First-principles data

| compound | space group | case | theory | remark | result |
|---|---|---|---|---|---|
| NiCu5 | P-3m1 | (10-10) surface, 8.7 Å film | DFT-LDA | - | electronic DOS in a window of about ±0.2 eV centered on the Fermi energy 0.544 states/eV per atom; max. atomic spin moment ms 0.001 μ_B |
| Mg2SiZn | Amm2 | (010) slab, 5.8 Å thick film | DFT (PBEsol) | - | electronic DOS in a window of about ±0.2 eV centered on the Fermi energy 0.452 states/eV per atom |
| CoSSe | P3m1 | isolated sheet, 2-layer stack | TM | - | electronic DOS in a window of about ±0.2 eV centered on the Fermi energy 0.632 states/eV per atom |
| La4Se5Y | I4/m | (001) slab, 9.0 Å thick film | r2SCAN meta-GGA | doubtful | electronic DOS in a window of about ±0.2 eV centered on the Fermi energy 0.495 states/eV per atom |
| Rh3NiAl6 | P3m1 | - | r2SCAN meta-GGA | - | electronic DOS in a window of about ±0.2 eV centered on the Fermi energy 0.478 states/eV per atom |
| Ba5Sr2 | R-3m | (11-20) slab, 10.2 Å thick film | BEEF-vdW | - | electronic DOS in a window of about ±0.2 eV centered on the Fermi energy 1.359 states/eV per atom |
| AgIn4Rh5 | P4/mmm | (110) slab, 9.0 Å thick film | DFT (PBEsol) | - | electronic DOS in a window of about ±0.2 eV centered on the Fermi energy 0.760 states/eV per atom |
| Hf2Sc2Zr | R-3m | - | DFT (PBEsol) | - | electronic DOS in a window of about ±0.2 eV centered on the Fermi energy 1.481 states/eV per atom |
| Mg2ScY3 | P4/mmm | (101) slab, 13.9 Å thick film | DFT (PBEsol) | - | electronic DOS in a window of about ±0.2 eV centered on the Fermi energy 1.530 states/eV per atom |
| Pd2ScY | P4/mmm | (110) slab, 7.1 Å thick film | DFT-LDA | doubtful | electronic DOS in a window of about ±0.2 eV centered on the Fermi energy 0.603 states/eV per atom |
| Mn2CoZn | - | (110) film, about 8 Å thick | r2SCAN meta-GGA | - | electronic DOS in a window of about ±0.2 eV centered on the Fermi energy 0.636 states/eV per atom; spin polarisation in the vicinity of the Fermi level -33.80 %; max. atomic spin moment ms 3.888 μ_B |
| C2GeInTi4 | P-6m2 | (11-20) slab, 6.2 Å thick film | DFT (PBEsol) | - | electronic DOS in a window of about ±0.2 eV centered on the Fermi energy 0.717 states/eV per atom |
| GeNi3Si2Ti3 | - | (10-10)-oriented film, thickness: approx. 10 Å, indexing: ordered cell | optB88-vdW | - | electronic DOS in a window of about ±0.2 eV centered on the Fermi energy 0.753 states/eV per atom |
| Sn2V | - | (0001)-oriented film, about 7 Å thick, with lead in place of the outermost tin | DFT (PBEsol) | doubtful | electronic DOS in a window of about ±0.2 eV centered on the Fermi energy 1.109 states/eV per atom; spin polarisation in the vicinity of the Fermi level 18.46 % |
| Rh2RuZr3 | P-3m1 | (10-10) slab, 8.0 Å thick film | rMS-RPBEl | - | electronic DOS in a window of about ±0.2 eV centered on the Fermi energy 0.702 states/eV per atom |
| PdZn8 | I4/mmm | (110) slab, 11.5 Å thick film | HSE06 hybrid DFT | - | electronic DOS in a window of about ±0.2 eV centered on the Fermi energy 0.228 states/eV per atom |
| AgAuCaIn | F-43m | - | DFT-LDA | - | electronic DOS in a window of about ±0.2 eV centered on the Fermi energy 0.400 states/eV per atom; average Fermi velocity 8.731 10⁵ m/s |
| Mn4P2U | P4_2/mnm | (001) slab, 8.9 Å thick film | DFT (PBEsol) | doubtful | electronic DOS in a window of about ±0.2 eV centered on the Fermi energy 1.738 states/eV per atom |
| Al6Au2Pd | Immm | (001) slab, 6.3 Å thick film | HSEsol+SOC | doubtful | electronic DOS in a window of about ±0.2 eV centered on the Fermi energy 0.351 states/eV per atom |
| TaW5 | C2/m | - | DFT (PBEsol) | - | electronic DOS in a window of about ±0.2 eV centered on the Fermi energy 0.380 states/eV per atom; isotropic shear modulus μ (Hill approximation) 144.1 GPa; Young's modulus (Voigt–Reuss–Hill average) 373.3 GPa; Poisson's ratio (Voigt–Reuss–Hill average) 0.296; aggregate compressional wave velocity VP 5.100 km/s; transverse acoustic velocity vT in polycrystalline form 2.747 km/s |
| Co5GaMn6 | Cmmm | (010) slab, 6.0 Å thick film | r2SCAN meta-GGA | - | electronic DOS in a window of about ±0.2 eV centered on the Fermi energy 0.590 states/eV per atom; max. atomic spin moment ms 3.812 μ_B |
| HfP2Y | - | (11-20)-oriented film, thickness: approx. 8 Å, indexing: ordered cell, substitution: Er for outermost Y | DFT (PBEsol) | - | electronic DOS in a window of about ±0.2 eV centered on the Fermi energy 1.183 states/eV per atom; spin polarisation in the vicinity of the Fermi level -71.36 %; max. atomic spin moment ms 2.415 μ_B |
| HfMoZnZr | F-43m | (110) slab, 9.3 Å thick film | optB88-vdW | - | electronic DOS in a window of about ±0.2 eV centered on the Fermi energy 0.905 states/eV per atom |
| Ga3MgNi4 | R-3m | (10-10) slab, 3.6 Å thick film | DFT (PBEsol) | - | electronic DOS in a window of about ±0.2 eV centered on the Fermi energy 0.561 states/eV per atom |
| CaNiAgGe | P4/nmm | (100) surface, 3.9 Å film | HSE06 hybrid DFT | - | electronic DOS in a window of about ±0.2 eV centered on the Fermi energy 0.405 states/eV per atom |
| Ru4Ti3W | R-3m | (11-20) slab, 10.8 Å thick film | HSE06 hybrid DFT | - | electronic DOS in a window of about ±0.2 eV centered on the Fermi energy 0.389 states/eV per atom |
| LaPPd2Sb | P4/nmm | - | MS-B86bl | doubtful | electronic DOS in a window of about ±0.2 eV centered on the Fermi energy 0.348 states/eV per atom |
| Sc3Se | Cmcm | (001) surface, 16.9 Å film | HSE06 hybrid DFT | - | electronic DOS in a window of about ±0.2 eV centered on the Fermi energy 0.809 states/eV per atom |
| Ag2Al2La | I4/mmm | (100) slab, 6.7 Å thick film | r2SCAN meta-GGA | - | electronic DOS in a window of about ±0.2 eV centered on the Fermi energy 0.704 states/eV per atom |
| SrMg6La5 | - | (001) film, about 8 Å thick ({110} on the underlying cubic axes), with Lu for the outermost La | WC | doubtful | electronic DOS in a window of about ±0.2 eV centered on the Fermi energy 1.136 states/eV per atom |
| Pt2Ru | I4/mmm | (001) slab, 11.7 Å thick film | HSE06 hybrid DFT | - | electronic DOS in a window of about ±0.2 eV centered on the Fermi energy 0.934 states/eV per atom |
| rhombohedral DyFO | - | - | OFR2 | - | electronic DOS in a window of about ±0.2 eV centered on the Fermi energy 2.177 states/eV per atom; spin polarisation in the vicinity of the Fermi level -100 %; max. atomic spin moment ms 4.792 μ_B |